Task: estimate the PBEsol result for Ca5PdCu4 (space group P4/mmm).
Answer: volume 21.3 A^3/atom